{"compound": "Cu6 In1 Mg1", "space_group": "#38", "method": "DFT (r2SCAN)", "wavelength (dip in reflectance) [nm]": 460, "reflectance (dip in reflectance) [%]": 49}
{"compound": "Br3 H2 Sc1", "space_group": "#194", "method": "r²SCAN+rVV10", "hole mass (in the ab plane) [m_e]": 1.5, "hole mass (along c) [m_e]": 2.4}